compound  space group  system  method  remark  result
thermally activated ALD of MoSi2 on the silicon-terminated (10-11) plane of its hexagonal form, dosing MoF5 and then SiH3Cl  -  doses: 10 Pa for 2 s then 100 Pa for 10 s, with 5 s purges  a mean-field microkinetic model on RPBE//rev-vdW-DF2 (worse than guessing on published processes)  this model missed its lab check; some by-products' volatility is assumed; saturation is unsure, as dense layers rebuild the surface; no growth of MoSi2; that may be false, as this functional puts deposition too far uphill; not yet steady  net Mo deposition per ALD cycle at 100 °C 0.00 atoms/nm²; net Si deposition per ALD cycle at 100 °C 0.00 atoms/nm²; net Mo deposition per ALD cycle at 200 °C 0.00 atoms/nm²; net Si deposition per ALD cycle at 200 °C 0.00 atoms/nm²
H/Si(110) (H-capped everywhere but the reacting site)  -  band of the Ge-H stretch of GeH bonded to Ge and two Si (one mode per cell) at the reacting site before the step Cl* + H* → HCl(g) (at two bonded surface atoms (Ge-Cl and Ge-H)), 1.3 nm² cell  GGA-PBEsol  -  ν̃_harm 2016 cm^-1
bare (110) face of molybdenum  -  reaction Hf(NMe2)4 → Hf(NMe2)3* + NMe2* (Hf(NMe2)4 = tetrakis(dimethylamido)hafnium) at a full inhibitor layer of acetylacetone (enol) (bound by Hacac → C5H7O2* + ½ H2; 3.3 per nm²), 1.54 nm² cell, gas at 10 Pa  transition-state theory on optB88-vdW//r2SCAN+rVV10  not checked against measurements; from a constrained structure, not a true saddle; the inhibitors move aside, over an unknown barrier; with estimated vibrations  log k (base 10, k in s⁻¹) for the surface reaction from the adsorbed state at 250 °C -39.0
amorphous InGaZnO4 (cooled at 270 K/ps)  -  Zn atom (bonded to 4 O at 1.92 to 2.03 Å), defect-free, quenched sample 3  r²SCAN  such values missed their lab check; a learned potential made the glass  ⁶⁷Zn quadrupole coupling constant (C_Q) 20.5 MHz; EFG asymmetry parameter η 0.46
PtSrGe  P213  r2SCAN structure  LAK + Boltzmann transport with a constant mean free path  not checked against measurements  transverse Lorentz-force magnetoresistance Δρ/ρ (mean over three axes, B × MFP = 100 T nm) 0.99 %; transverse Lorentz-force magnetoresistance Δρ/ρ (mean over three axes, B × MFP = 1000 T nm) 44 %; orbital Δρ/ρ (B ∥ I, three-axis average, Bℓ = 100 T nm) 0.45 %; orbital Δρ/ρ (B ∥ I, three-axis average, Bℓ = 1000 T nm) 9.6 %
amorphous SiO2 with 4.1 OH per nm²  -  reaction [C2H3O2]* + AlMe2(OiPr) → Me* + [C2H3O2]AlMe(OiPr) (AlMe2(OiPr) = isopropoxodimethylaluminium) at a full inhibitor layer of acetic acid (bound by AcOH + OH* → C2H3O2* + H2O; 3.4 per nm²), 1.45 nm² cell, gas at 10 Pa  transition-state theory on r2SCAN+rVV10  not checked against measurements; an unconfirmed saddle; one patch of a glass that a learned potential made; the slab has a lower form; with estimated vibrations  log10 of the net rate per site in s⁻¹ at 150 °C, for this reaction in the absence of competing ones -6.2; log10 of the net rate per site in s⁻¹ at 250 °C, for this reaction in the absence of competing ones -5.4; log10 of the net rate per site in s⁻¹ at 350 °C, for this reaction in the absence of competing ones -5.0
Ti_S defect in a free-standing 2H-WS2 monolayer  -  -  r2SCAN+rVV10  not checked against measurements  formation energy when neutral (from hcp Ti and α-S) 3.14 eV
freestanding (111)-oriented HfO2 thin film 2 cation layers thick, cut from the ferroelectric orthorhombic Pca2_1 phase  -  polar axis c, with 4 H2O taken up on each face and 1 × (H⁺ taken off on the positive face and H⁺ added on the negative face) per 45 Å² cell  PBEsol on r2SCAN+rVV10 geometries  not checked against measurements; some molecules are loosely bound and turn easily; sensitive to the arrangement of H  vacuum level offset ΔE_vac (positive polar face minus negative polar face) 0.98 eV
O dangling bond (backed by one Si) near the interface of SiO2 on Si(001)  -  3.8 Å into the amorphous SiO2 from interface 1, total charge 0, reaction: O-H + H′2 → O-H′ + HH′  HSE  one path at one site in one model; the reactants have a lower arrangement; this method missed its lab check  E_IS − [E(neutral passivated site) + E(H2, gas)] 0.14 eV
bare TiN(100)  -  ordered monolayer of the alkyne C10H18 (R-C≡CH → RCC* + ½ H2, R = octyl), 3.74 molecules per nm², 1 per cell  rev-vdW-DF2  -  number of tail bonds in the gauche conformation 0 per cell; number of adsorbate–surface bonds averaged over the molecules 1 per molecule; C(molecule)–Ti(surface) bond length 2.07 angstrom
MoP  P-6m2  -  RPBE on rescaled r2SCAN geometries  not checked against measurements  bulk ballistic conductance per unit area along [1-100] at 300 K 0.597 ×10¹⁵ S/m²
otherwise H-covered Ge(001)-2×1  -  reaction Si3H8(g) → SiH(SiH3)2* + H* (dissociative adsorption) at the two atoms of one dimer (bare Ge and bare Ge), 2.56 nm² cell  HSE06-D3(BJ)//r2SCAN+rVV10  not checked against measurements  E_ads of the unreacted molecule (negative = bound) -0.85 eV; overall reaction energy, from the separated reactants to the product -2.23 eV